Ca2VCo2Ge5 (space group Ibam) was studied in r2SCAN, where its magnetic moment equals 0.00 μB per atom.
Hf2OsZn (space group Fm-3m) was studied in r2SCAN, where its formation energy equals -0.44 eV per atom.
Within r2SCAN+U, rhombohedral MnSiF6 (space group R-3) (remark: the magnetic order is undecided) is found to have a largest atomic moment of 4.30 μB, a magnetisation of 0.00 T and a lead of parallel spins over the best other order of 0.0 meV per magnetic atom.
cinnabar (HgS) (space group P3121) was studied in r2SCAN+D4, where its density equals 7.92 g/cm³ and its energy above competing phases equals -152 meV/atom. Measurements on it find a density of 8.12 g/cm³ (cinnabar, 293 K).
triclinic PbS2O7 (space group P-1) was studied in r2SCAN+rVV10, where its magnetic moment equals 0.00 μB per atom.
BaCu2TiSe4 (space group P2/c) was studied in HSEsol, where its calculated least direct gap equals 2.24 eV, its density equals 5.02 g/cm³ and its energy above competing phases equals -24 meV/atom.
Ba2TiPoO6 (space group R3) was studied in HSE06, where its volume equals 15.1 Å³ per atom.
Within PBE, HgNiMnO4 (space group Imma) is found to have a largest atomic moment of 2.37 μB, a magnetisation of 0.14 T, a size of the spin polarisation at Fermi level of 62 % and a lead of parallel spins over the best other order of -87 meV per magnetic atom.